Simulation summary

At the r2SCAN meta-GGA level, the zirconium self-interstitial in monoclinic ZrO₂ (total spin moment of 0 μB in the +2 charge state and 1 μB in the +1 charge state) shows a mass-weighted displacement ΔQ between the charge states (+2/+1) of 1.97 amu^½ Å and a largest displacement of an atom between the charge states (+2/+1) of 0.12 Å. According to rev-vdW-DF2, atomic Cl adsorbed on Si-terminated CoSi2(111) precovered with 0.7 iPr-dad per nm² (1.49 nm² cell, iPr-dad: 1,4-diisopropyl-1,4-diazabutadiene) has a shortest bond from adsorbate Cl to surface Si of 2.13 Å. According to HSE06 hybrid DFT, V_O near an interface of ZrO₂/SiO₂/Si(001) (4.7 Å into amorphous ZrO₂ from interface 3 (the second SiO₂/ZrO₂ interface), site bonded to 3 Zr) (remark: one site in one model; one charge is only metastable; the glass itself may hold the carrier; the defect moves or rebonds away from this site; not converged with the cell's size; a lower structure may be missing; this method missed its lab check; includes rebonding) has a mass-weighted displacement ΔQ between the charge states (+2/-1) of 14.2 amu^½ Å. At the transition-state theory on RPBE with PBEsol's prefactor level, a single Co adatom at a close-packed step of V(110) (remark: the same calculation in r2SCAN+rVV10 missed its lab check on barriers; the adatom is metastable, as it's lower once it enters or rearranges the surface; the program warned about an electronic state; functionals disagree on its spin) shows a rate per path of descending the step by a hop (25 °C) of 1e-09 s⁻¹, a rate per path of descending the step by a hop (100 °C) of 2.1e-05 s⁻¹, a rate per path of descending the step by a hop (250 °C) of 1.7 s⁻¹ and a rate per path of descending the step by a hop (400 °C) of 910 s⁻¹. According to optB88-vdW//rev-vdW-DF2, rhodium deposition via RhH(PF₃)₄(g) + 1/2 O₃(g) → Rh(s) + 4 PF₃(g) + 1/2 O₂(g) + 1/2 H₂O(g) (remark: this method missed its lab check, putting depositions too far uphill) has an electronic reaction energy of -0.03 eV, a reaction free energy with each gas at 1 bar (200 °C) of -2.81 eV, a reaction free energy with each gas at 1 bar (300 °C) of -3.35 eV and a reaction free energy with each gas at 1 bar (400 °C) of -3.88 eV. At the G0W0@ωB97X-D3(BJ)//ωB97X-D3(BJ) level, gaseous CoH(chd) (name: (1,3-cyclohexadiene)hydridocobalt) (remark: not checked against measurements) shows a binding energy of occupied level 19 (counted from the highest, with levels of like energy grouped) of 14.2 eV, a binding energy of occupied level 20 (counted from the highest, with levels of like energy grouped) of 14.2 eV, a binding energy of occupied level 21 (counted from the highest, with levels of like energy grouped) of 14.7 eV, a binding energy of occupied level 22 (counted from the highest, with levels of like energy grouped) of 14.7 eV, a binding energy of occupied level 23 (counted from the highest, with levels of like energy grouped) of 14.7 eV and a binding energy of occupied level 24 (counted from the highest, with levels of like energy grouped) of 16.0 eV. According to transition-state theory on r2SCAN+rVV10, the reaction Si-O + HCl → Si-Cl + H-O of one molecule with one Si-O bond in B-doped silica glass with B/Si = 4/15 (simulated as Si₃₀B₈O₇₂) (attack on the Si of one SiO4 unit, at a 1.63 Å bond selected for a low-lying product, leaving O attached to 1 B and 1 Si at an angle of 137°) (remark: not checked against measurements; the glass is a bond-switching model; rough, as the saddle's unstable mode wasn't resolved; no tunnelling or back reaction) has a log10 of the prefactor in s⁻¹ (including the zero-point term, 900 °C) of 12.3. At the harmonic transition-state theory on RPBE//rev-vdW-DF2 level, NH₃* → NH₂* + H* on acac-precovered Ru(101̄5) (1.8 acac/nm²) (1.69 nm² cell, acac: acetylacetonate) (remark: any barrier to entering the layer is left out) shows a log10 of the reaction probability per collision from the gas (300 °C, if the layer doesn't block it) of -5.9. According to r2SCAN meta-GGA, interstitially incorporated Co in amorphous SrTiO₃ (in charge state 0, mean value across supercells) (remark: not checked against measurements; a learned potential made the glass; charge or spin leaves the guest in some cells) has a barrier to migrate 10 Å from its lowest site of 1.61 eV. At the r2SCAN molecular dynamics level, one impact of a neutral 25 eV He atom on clean (100)-oriented tungsten surface (normal incidence, impact parameters 1.86 and 1.91 Å to two top-layer W atoms, slab at 0 K, depth measured from the topmost host atom, positive inward) (remark: one trajectory, not a mean) shows a gain in potential energy (at 276.2 fs) of 14.70 eV. At the G0W0@ωB97X-D3(BJ)//ωB97X-D3(BJ) level, gaseous CoCl(OH) (name: chloro(hydroxo)cobalt) (remark: not checked against measurements) shows a binding energy of occupied level 19 (counted from the highest, with levels of like energy grouped) of 30.6 eV. According to LAK on r2SCAN geometries, an O atom (bonded to 1 Ga and 3 Zn; 2.91 Å from the defect) at an O vacancy with one H 3.5 Å away (charge -1; as H on metal; the missing O was bonded to 1 In, 1 Ga and 1 Zn; the metals nearest to the vacant site are Zn at 1.7 Å, In at 1.9 Å, In at 2.4 Å, Zn at 3.3 Å and In at 3.4 Å) in amorphous indium gallium zinc oxide with an atomic ratio of In:Ga:Zn = 2:1:2 (remark: such values missed their lab check; a learned potential made the glass; it may ionize in a larger cell; metals trap two of the electrons, and in HSE06 such forms are almost never as stable as charge +1) has a quadrupole coupling C_Q of ¹⁷O of -3.09 MHz. At the r2SCAN meta-GGA level, an O atom (bonded to 3 Ga; 3.86 Å from the defect) at interstitial H (charge +1; as a hydroxyl; nearest metals Ga at 2.4 Å, Ga at 2.5 Å, Ga at 2.5 Å, Ga at 2.6 Å and Ga at 3.0 Å) in Ga₂O₃ in the amorphous state (remark: such values missed their lab check; a learned potential made the glass; the sign means little, as η is near 1) shows a quadrupole coupling C_Q of ¹⁷O of 4.96 MHz and a field-gradient asymmetry η of 0.98. At the r2SCAN meta-GGA level, carbon hopping between interstitial positions in VSi₂ (P6₂22) (at the energy maximum along the (001) in-plane migration path, 2 Si and 2 V around C) shows a shortest C-Si distance of 1.81 Å, a shortest C-V distance of 1.82 Å, a distance of C from the nearest ideal Si site of 1.44 Å and a length of C's hop of 1.30 Å. At the r2SCAN+rVV10 level, the reaction Si2H6(g) + H* → Si2H5* + H2(g) (exchange with a surface group; the molecule's Si atom gives one of its own H atoms to the leaving group, and takes the surface's) at a surface Sn atom next to Ge on H-terminated Ge(001)-(2×1) (A = 2.56 nm² per surface cell) (remark: not checked against measurements) shows an adsorption energy before reaction (negative if bound) of -0.35 eV, a reaction energy (from the separated reactants to the separated products) of -0.54 eV, a reaction energy (from the separated reactants to the adsorbed products, before desorption) of -0.59 eV and a desorption energy of the gaseous product of 0.05 eV. According to r2SCAN on HSE06 geometries, a lanthanum-on-zirconium substitution adjacent to a tungsten-on-hafnium substitution in ordered Hf₀.₅Zr₀.₅O₂ (Pc) (polar orthorhombic phase, Hf and Zr in alternate (001) planes, charge -3, spin 1, about C1 symmetry, nucleus: Zr with 7 O at 2.06 to 2.22 Å, 3.46 Å from the atom with the most spin) has a net spin on the atom (in its Voronoi cell) of 0.010 electrons. At the r2SCAN meta-GGA level, a boron-on-magnesium substitution adjacent to a nitrogen-on-oxygen substitution in periclase (MgO) (defect charge of -2) shows a Bader charge of O (one atom 3.8 Å from the defect's centre) of -1.65 e and a Bader charge of Mg (mean over 3 atoms 4.5 Å from the defect's centre) of 1.65 e. According to DD-RSH-CAM, interstitial boron in rock-salt PbSe (Fm3̄m) has a distance from the B atom to its nearest neighbour, Se (charge +3) of 2.11 Å and a distance from the B atom to its nearest neighbour, Se (charge +1) of 2.06 Å. According to DD-PBE0 on HSE06 geometries, a boron-on-silicon substitution adjacent to a hafnium-on-silicon substitution in quartz (SiO₂) (P3₂21) (charge 0, spin 1/2, about C1 symmetry, nucleus: B with 4 O at 1.40 to 1.49 Å, part of the defect, 1.48 Å from the atom with the most spin) has an isotropic ¹¹B hyperfine coupling a of -25.3 MHz, an axial ¹¹B hyperfine coupling b (A∥ = a + 2b) of -2.78 MHz, a quadrupole coupling eQVzz/h of ¹¹B of 1.15 MHz and a net spin on the atom (in its Voronoi cell) of -0.019 electrons. According to G0W0@ωB97X-D3(BJ)//ωB97X-D3(BJ), gaseous TiCl4(NH3) (name: amminetetrachlorotitanium) (remark: not checked against measurements) has a binding energy of occupied level 7 (counted from the highest, with levels of like energy grouped) of 13.0 eV, a binding energy of occupied level 8 (counted from the highest, with levels of like energy grouped) of 13.3 eV, a binding energy of occupied level 9 (counted from the highest, with levels of like energy grouped) of 14.5 eV, a binding energy of occupied level 10 (counted from the highest, with levels of like energy grouped) of 18.5 eV, a binding energy of occupied level 11 (counted from the highest, with levels of like energy grouped) of 24.5 eV and a binding energy of occupied level 12 (counted from the highest, with levels of like energy grouped) of 25.0 eV. According to rev-vdW-DF2, the band of the bend of SiH bonded to three Si (the higher in wavenumber of 2 such; one mode per cell) at the reacting site after the step Si2H6(g) → SiH3* + SiH3* (at two bonded surface atoms (bare Si and bare Ge)) on otherwise hydrogen-terminated Si(110) surface (in-plane cell area of 1.3 nm²) (remark: the product may have lower forms) has a harmonic wavenumber of 635 cm-1. At the r2SCAN with semicore states level, a Ga atom (bonded to 4 O at 1.83 to 1.92 Å) (the higher in coupling of 2 such) in amorphous Ga-Zn mixed oxide with a molar Ga-to-Zn ratio of 1:1 (quenched sample no. 5, free of defects) (remark: such values missed their lab check; a learned potential made the glass) shows a quadrupole coupling C_Q of ⁷¹Ga of 25.7 MHz. At the optB88-vdW//rev-vdW-DF2 level, CCHC* → CHC* + C* on O-precovered Ir(211) (5.5 O/nm²) (in-plane cell area 1.09 nm²) (remark: the same calculation in rev-vdW-DF2 missed its lab check on clean surfaces' barriers) shows an activation barrier from the adsorbed reactant of 1.29 eV, a reverse activation barrier from the separately adsorbed products of 1.77 eV and an energy of the transition state less that on the clean surface, both relative to the gas of 0.85 eV. According to ωB97M-V/C-PCM//B3LYP-D4, the aqueous cleavage of the Si-O bond of Si(OH)2-O in the ring Si(OH)2O(SiH2O)3 (a cluster model of SiO2) by HF2⁻ with NH4⁺ (3 further explicit waters, etchant at 1 mol/L, its parts already together, associative path) (remark: this method missed its lab check) has a Gibbs energy of the reactant complex relative to the separated reactants (25 °C) of 19.3 kJ/mol, a Gibbs energy of the first transition state relative to the separated reactants (Si-F forms and H transfer, 25 °C) of 44.9 kJ/mol, a Gibbs energy of the first intermediate relative to the separated reactants (adduct, 25 °C) of 28.4 kJ/mol, a Gibbs energy of the second intermediate relative to the separated reactants (adduct, 25 °C) of 42.1 kJ/mol, a Gibbs energy of the third transition state relative to the separated reactants (Si-O breaks, 25 °C) of 43.8 kJ/mol and a Gibbs energy of the product complex relative to the separated reactants (25 °C) of 21.9 kJ/mol. At the level of a mean-field microkinetic model on optB88-vdW//rev-vdW-DF2 (worse than guessing on published processes), thermal ALD of NiSi on Ni/Si-terminated NiSi(010) (axes b < a < c) from Ni(acac)2, then SiH2Cl2 (doses: 10 Pa for 2 s then 100 Pa for 10 s, with 5 s purges, acac: acetylacetonate) (remark: this model missed its lab check; the precursor already loosens a ligand as it lands; the model has no sink for the precursor's carbon, so any that stays limits growth; saturation is unsure, as dense layers rebuild the surface; no growth of NiSi, with solid SiO2 favoured; that may be false, as this functional puts deposition too far uphill) shows a net Ni growth per cycle (100 °C) of 0.00 atoms/nm², a net Si growth per cycle (100 °C) of 0.00 atoms/nm², a net Ni growth per cycle (200 °C) of 0.00 atoms/nm², a net Si growth per cycle (200 °C) of 0.011 atoms/nm², a net Ni growth per cycle (300 °C) of 0.00 atoms/nm² and a net Si growth per cycle (300 °C) of 0.00 atoms/nm². At the rev-vdW-DF2//r2SCAN+rVV10 level, the etch reaction InF3(s) + 2 Hdmae(g) → InF(dmae)2(g) + 2 HF(g) (dmae = 2-dimethylaminoethoxide) of bulk InF3 (R-3c) (remark: only r2SCAN+rVV10 has a lab check's verdict) shows an overall reaction energy per atom removed of 1.75 eV. At the TASK on r2SCAN geometries level, Si-doped diamond (Fd-3m) with [Si] = 2.8×10²¹ cm⁻³ (1.56 at.% on C sites) (non-SOC calculation, ordered array of neutral impurities, host at its undoped r2SCAN lattice constants) (remark: the same calculation in HSE06 missed its lab check; other states lie between the host-like edges) shows a calculated change in the band gap on doping (between the host-like band edges) of -0.154 eV. According to r2SCAN+rVV10, the etch step *Ta + *OH + HF(g) → *Ta-F + H2O(g) (HF turning OH into H2O) on OH-terminated amorphous Ta₂O₅ (4.7 OH nm⁻²) (r(Ta–O) 1.90, 1.90, 1.90, 2.04, 2.09 and 2.10 Å in the initial state, 1.27 nm² cell) (remark: one patch of a glass that a learned potential made; other bonds change too; the saddle covers only a later part of the step; the surface is metastable, as it has a lower form) has a zero-point correction to the activation barrier (from the adsorbed state) of -0.03 eV. According to HSE06 on r2SCAN+rVV10 geometries, Mg-doped Pbcn Hf₀.₇₅Zr₀.₂₅O₂ (6.25 cat.% Mg) with compensating O vacancies on 3.12% of O sites (zero stress, one Hf₂₃Zr₇Mg₂O₆₂ special quasirandom structure (SQS)) (remark: not checked against measurements) has an energy relative to the polar Pca21 phase of 41.5 meV per formula unit. At the ωB97X-D3(BJ) level, the transition state of the gas-phase ligand exchange In(CH3)3 + BBr3 → In(CH3)2Br + BBr2CH3 (singlet path) shows a magnitude of the imaginary frequency of 311 cm-1 and a total Hirshfeld charge on the first reactant's atoms of -0.05 e. According to binary-encounter-Bethe (BEB) theory on G0W0 levels//ωB97X-D3(BJ), gaseous IrMe2 (name: dimethyliridium) (remark: not checked against measurements) has a total electron-impact ionization cross section at 50 eV of 14.6 Å², a total electron-impact ionization cross section at 70 eV of 15.0 Å², a total electron-impact ionization cross section at 100 eV of 14.4 Å², a total electron-impact ionization cross section at 200 eV of 11.2 Å², a total electron-impact ionization cross section at 500 eV of 6.53 Å² and a total electron-impact ionization cross section at 1000 eV of 3.94 Å². According to r2SCAN + Kubo-Greenwood on PBEsol geometries, amorphous-phase Ta₄₅Si₃₀C₂₅ (prepared by melt quenching, static atoms) (remark: this method missed its lab check on glasses; some light atoms bonded to each other; a learned potential made the glass) has a residual resistivity of 191 μΩ cm.